Computed values

[DFT-r2SCAN] Ta2MoIr [Fm-3m, No. 225], keeping the Ta2NbIr lattice (remark: without LO-TO splitting): highest-frequency Γ mode without LO–TO splitting = 224 cm^-1